Simulation summary

At the HSE level, La₅AuTe₄ in I4/mmm shows a theoretical VBM–CBM gap of 0.00 eV.
In experiments on Bi2MoO6 (Pca21), the optical gap is 2.66 eV (powder, diffuse reflectance Tauc plot). At the r²SCAN+rVV10 level, Bi₂MoO₆ in C2/m shows a theoretical VBM–CBM gap of 1.75 eV.
At the DD-r²SCANH with spin-orbit coupling level, ordered Hg₀.₅Zn₀.₅S in I4̄2d shows a theoretical VBM–CBM gap of 1.81 eV.
According to HSE, RbLiS in P4/nmm has a theoretical VBM–CBM gap of 3.84 eV.
In experiments on B4C (R-3m), the band gap is 2.09 eV (optical measurements). According to r²SCAN+rVV10, B₄C in Cm has a theoretical VBM–CBM gap of 3.19 eV.
At the HSE level, DyBi₂O₄Cl in P4/mmm (remark: 4f levels left out) shows a theoretical VBM–CBM gap of 2.41 eV.
As measured, Ba3V2O8 (R-3m) has an optical gap of 4.0 eV (rhombohedral, fundamental absorption boundary, optical absorption). According to DD-r²SCANH with spin-orbit coupling, gurimite (Ba₃V₂O₈) has a theoretical VBM–CBM gap of 6.65 eV.
At the HSE level, Ba2Hf7O16 in R-3 shows a theoretical VBM–CBM gap of 5.73 eV.